SevenNet-l3i5 (machine-learned potential) run on BiIrO₈Tl₂ (Cmmm) (remark: without LO-TO splitting) finished: highest Γ-point phonon frequency = 658 cm^-1
PBEsol run on Ba2Mo2PO5 (P4/mmm) (remark: without LO-TO splitting) finished: highest Γ-point phonon frequency = 502 cm^-1
MACE-MPA-0 (machine-learned potential) run on Al₂BaO₆Zr (P4/mmm) (remark: without LO-TO splitting) finished: highest Γ-point phonon frequency = 831 cm^-1
BLYP run on Y3O4Br (P4/mmm) (remark: without LO-TO splitting) finished: highest Γ-point phonon frequency = 529 cm^-1
PBEsol run on GeHf₂Si₂Ta (Cmmm) (remark: without LO-TO splitting) finished: highest Γ-point phonon frequency = 356 cm^-1
PET-OMAD-S (machine-learned potential) run on HfN₃TaV (P3m1) (remark: without LO-TO splitting) finished: highest Γ-point phonon frequency = 608 cm^-1
PBEsol run on AsPdSr (P6̄m2) (remark: without LO-TO splitting) finished: highest Γ-point phonon frequency = 223 cm^-1
PBEsol run on Co₄In₃Mg (P4/mmm) (remark: without LO-TO splitting) finished: highest Γ-point phonon frequency = 327 cm^-1
SevenNet-0 (machine-learned potential) run on CuNi₂Pt₁₂ (I4/m) (remark: without LO-TO splitting) finished: highest Γ-point phonon frequency = 165 cm^-1
HSE06 run on CdIn₄La₄Li₃Mg₄ (P4̄3m) (remark: without LO-TO splitting) finished: highest Γ-point phonon frequency = 267 cm^-1
PBEsol run on anatase-type stannic oxide, cell parameters taken from ZrO₂ (remark: without LO-TO splitting) finished: highest Γ-point phonon frequency = 710 cm^-1; vs experimental value: unstrained SnO2 (rutile, P42/mnm): highest zone-centre phonon = 776 cm⁻¹ (single crystal, B2g, Raman)
SevenNet-l3i5 (machine-learned potential) run on AsBa₂Br (R3̄m) (remark: without LO-TO splitting) finished: highest Γ-point phonon frequency = 116 cm^-1
PET-OMat-S (machine-learned potential) run on Mn₃Ta₄ (I4/mmm) (remark: without LO-TO splitting) finished: highest Γ-point phonon frequency = 282 cm^-1
MACE-MPA-0 (machine-learned potential) run on Be₂IrO₆Zn (R3̄) (remark: without LO-TO splitting) finished: highest Γ-point phonon frequency = 816 cm^-1
PET-MAD-S 1.6 (machine-learned potential) run on CuSbTe₂ (copper antimony ditelluride) (Cmmm) (remark: without LO-TO splitting) finished: highest Γ-point phonon frequency = 161 cm^-1
MACE-MPA-0 (machine-learned potential) run on HfMn₂O₈W (Cmmm) (remark: without LO-TO splitting) finished: highest Γ-point phonon frequency = 765 cm^-1
PET-MAD-S 1.6 (machine-learned potential) run on As₂CuK₄Rb (R3̄m) (remark: without LO-TO splitting) finished: highest Γ-point phonon frequency = 254 cm^-1
MACE-MPA-0 (machine-learned potential) run on LuNiSi (I4₁md) (remark: without LO-TO splitting) finished: highest Γ-point phonon frequency = 356 cm^-1
CHGNet 0.3.0+D3(BJ) (machine-learned potential) run on C₆H₁₆ClN (P31c), at 1.5 gigapascals (remark: without LO-TO splitting) finished: highest Γ-point phonon frequency = 2997 cm^-1
SevenNet-0 (machine-learned potential) run on AsMnNb (P6̄2m) (remark: not the ground state; without LO-TO splitting) finished: highest Γ-point phonon frequency = 258 cm^-1
PET-OMAD-S (machine-learned potential) run on AlInLuZr (P4mm) (remark: without LO-TO splitting) finished: highest Γ-point phonon frequency = 282 cm^-1
r2SCAN run on InAsS4 (I-4) (remark: without LO-TO splitting) finished: highest Γ-point phonon frequency = 411 cm^-1
PBEsol run on SrIr2SiGe (I4mm) (remark: without LO-TO splitting) finished: highest Γ-point phonon frequency = 370 cm^-1
SevenNet-0 (machine-learned potential) run on MnAlO3 (R-3) (remark: not the ground state; without LO-TO splitting) finished: highest Γ-point phonon frequency = 539 cm^-1
r2SCAN run on CdCl₆Sn (P312) (remark: without LO-TO splitting) finished: highest Γ-point phonon frequency = 312 cm^-1
r2SCAN run on CaGe₂Mg₂ (I4/mmm) (remark: without LO-TO splitting) finished: highest Γ-point phonon frequency = 298 cm^-1
MACE-MPA-0 (machine-learned potential) run on Hf8CoPd3 (P4/mmm) (remark: without LO-TO splitting) finished: highest Γ-point phonon frequency = 168 cm^-1
PBEsol run on InLu₅N₆ (C2/m) (remark: without LO-TO splitting) finished: highest Γ-point phonon frequency = 581 cm^-1
r2SCAN run on Au₂Ga₃Zn₃ (R32) (remark: without LO-TO splitting) finished: highest Γ-point phonon frequency = 259 cm^-1
PET-MAD-S 1.6 (machine-learned potential) run on Rb2GeH5F (I4mm) (remark: without LO-TO splitting) finished: highest Γ-point phonon frequency = 1826 cm^-1
r2SCAN run on Bi₂ClInSe₄ (C2/m) (remark: doubtful: it relaxed to a cell whose proportions differ from the given one's by over 8%; without LO-TO splitting) finished: highest Γ-point phonon frequency = 196 cm^-1
PET-OMat-S (machine-learned potential) run on AlCu₄Y₅ (P4/mmm) (remark: without LO-TO splitting) finished: highest Γ-point phonon frequency = 235 cm^-1